Calculations on the gas-phase reaction ZnMe(NiPr2) → ZnMe + NiPr2 with ωB97M(2)//PBE0-D3(BJ) (remark: not checked against measurements) yield a bond dissociation enthalpy at 298 K of 313.9 kJ/mol.

Calculations on the gas-phase reaction RhF → Rh + F with a collision-limit estimate on r2SCAN-D4//PBE0-D3(BJ) (remark: not checked against measurements; spin-orbit coupling is treated only roughly; a ground state's spin is unsure; the program warned about an electronic state) yield an upper limit of log10 k∞ (k∞ in s⁻¹) at 200 °C of -32.4, an upper limit of log10 k∞ (k∞ in s⁻¹) at 300 °C of -24.1 and an upper limit of log10 k∞ (k∞ in s⁻¹) at 400 °C of -18.3.

Calculations on the gas-phase reaction IrCp(CO)(thf) → IrCp(thf) + CO (thf: tetrahydrofuran) with CCSD(T)//PBE0-D3(BJ) (remark: not checked against measurements) yield a bond dissociation enthalpy at 298 K of 273.6 kJ/mol.

Calculations on N_O in a-InGaZnO$_4$ (fourfold O site in the pristine host, with Ga at 1.91 Å and In at 2.14, 2.26 and 2.33 Å) with HSE06 (relaxed in HSE06) (remark: a learned potential made the glass; not checked against measurements, and a related check on crystals missed; the RPA puts such levels lower in energy; one site in one model) yield a (+1/−1) defect level below the bottom of the conduction band of 1.17 eV.

With r²SCAN, we obtain for Mg on Hf's site next to N on O's site in monoclinic HfO2 in P21/c (charge 0, at a 3-fold site of O, C1 symmetry, local vibrational mode: the only one, mainly a stretch of O-N) (remark: its lab check passed, but had no case like this) a harmonic vibrational wavenumber of 1031 cm⁻¹, a localised-mode wavenumber in the harmonic approximation for ¹⁵N rather than ¹⁴N on the defect's N site of 1012 cm⁻¹ and a ¹⁸O-labelled mode wavenumber in the harmonic approximation (label replacing one ¹⁶O at 1.39 Å from the N of the defect) of 1006 cm⁻¹.

With PBE0-D3(BJ)//ωB97X-D3(BJ), we obtain for the gas-phase ion-pair formation e⁻ + CrF3 → CrF2⁺ + F⁻ + e⁻ (remark: not checked against measurements) a thermodynamic threshold energy at 0 K of 11.09 eV.

With r2SCAN on r2SCAN+rVV10 geometries, we obtain for a surface O atom (bonded to Si, and to Hf of the adsorbate; 0.3 Å below the adsorbate-free surface's top heavy atom) beside the adsorbed product of the step O-Hf(NEtMe)3* + MeOH → O-Hf(NEtMe)2(OMe)* + HNEtMe (earlier: Hf(NEtMe)4 binds at O-H and loses NEtMe as HNEtMe) on α-cristobalite SiO$_2$ (101) with silanol number α$_{OH}$ = 4.9 nm⁻² (single silanols) (adsorbed at a surface density of 0.61 × 10¹⁴ per cm²) (remark: the product may have lower forms) an O Bader charge (ground state) of -1.49 e and a QTAIM charge of O in the presence of the core hole, including the hole's charge of -0.84 e.

With ωB97X-D3(BJ), we obtain for gaseous SnF4(py)⁻ (doublet, anion of: tetrafluoro(pyridine)tin) a Hirshfeld partial charge on tin of 0.45 e, a least positive Hirshfeld charge at a single F center of -0.38 e, a highest Hirshfeld charge on any F atom of -0.36 e, a Hirshfeld charge on the pyridine ligand of 0.04 e, a Hirshfeld spin on Sn of 0.59 and a lowest Hirshfeld spin population on a single F atom of 0.01.

With HSE06 on r2SCAN+rVV10 geometries, we obtain for Ca-doped, O-deficient tetragonal HfO$_2$ (P42/nmc) with Ca on 3.12% of cation sites and compensating vacancies on 1.56% of O sites (in-plane cell vectors of the polar phase's (111) plane scaled by -3% biaxial strain, own orientation of lowest energy, one special quasi-random Hf$_{31}$CaO$_{63}$ cell) (remark: not checked against measurements; the tetragonal cell is distorted, and is tetragonal only on average) a calculated electronic band gap (counting any defect levels) of 5.5 eV.

With optB88-vdW//rev-vdW-DF2, we obtain for O-precovered Ir(111) (9.7 × 10¹⁴ O cm⁻²): O$_2$* → 2 O* (surface cell area 1.03 nm²) (remark: the same calculation in rev-vdW-DF2 missed its lab check on clean surfaces' barriers; the layer rearranges into a higher form than its reference, and a lower one may exist; the barrier may be too high, as the path starts above the reactants' lowest state; the search may have missed a lower arrangement of the layer) an activation energy from the adsorbed reactant of 0.36 eV.

With PBEsol + Boltzmann transport with a constant mean free path, we obtain for Nb$_4$AlC$_3$ MAX phase (at the r2SCAN equilibrium geometry) (remark: the same calculation in r2SCAN missed its lab check; so anisotropic that a polycrystal's value can lie far from the mean) a low-field ordinary Hall constant at 295 K for a field applied along the a direction (positive if hole-like) of -12.9 ×10⁻¹⁰ m³/C, a weak-field ordinary Hall constant at 295 K for a c-axis field (positive if hole-like) of -4.26 ×10⁻¹⁰ m³/C and a 295 K ordinary Hall coeff. (low field, avg. over directions, − for electrons, + for holes) of -10.0 ×10⁻¹⁰ m³/C.

With r2SCAN+rVV10, we obtain for polar orthorhombic (Pca21) ZrO2 with Si on 6.25% of the cation sites ((111) film at -1% biaxial strain, one quasi-random Zr30Si2O64 cell, uniform polarization reversal with oxygen crossing the cation planes, through Pbcm) (remark: this method missed its lab check; real films switch at far lower fields) an ideal coercive field from the steepest point of the switching energy profile, forward of 29.0 MV/cm and an intrinsic E$_c$ from the steepest slope of the path (backward) of 17.3 MV/cm.

With RPBE, we obtain for Fe6 cluster on W(110) (prior to any reaction with the substrate) (remark: the same calculation in r2SCAN+rVV10 missed its lab check) an energy of the heaped or upright form less the flat-lying form of 1.13 eV.

With r2SCAN ΔSCF on r2SCAN+rVV10 geometries, we obtain for an F atom (bonded to Si, and to Al of the surface; one of 2 alike) of intact adsorbed SiF4 on bare, unpassivated (110) NiAl (adsorbed at a surface density of 1.08 × 10¹⁴ per cm²) (remark: its lab check passed, but had no case like this; partly dissociated, with a bond stretched by over 18%) a F 1s core-level binding energy relative to E$_F$ (calibrated against one experimental peak) of 685.06 eV.

Calculations on an O atom (bonded to 1 Si at 1.67 Å, 1 Hf at 2.01 Å and 1 Zr at 2.36 Å; at the SiO2/Hf0.5Zr0.5O2 interface nearest the channel's upper face) in a stack of Hf0.5Zr0.5O2/SiO2 on Si(001) with r2SCAN ΔSCF on HSE06 geometries (remark: atoms' shifts narrowly missed their lab check; one small model of the interface; a final state kept from drawing electrons into an empty level) yield an O 1s XPS chemical shift referenced to the mean line in the interior of the amorphous SiO$_2$ above the channel of -0.39 eV.

Calculations on the reaction Sn(py)* + pyridine(g) → Sn(py)2* (py = pyridine) at a top Sn atom (originally bonded to 6 F) on (001) SnF$_4$ (1.65 nm² surface cell) with HSE06-D3(BJ)//r2SCAN+rVV10 (remark: not checked against measurements; a state may be metastable) yield a reaction energy of the ligand uptake step of -0.66 eV.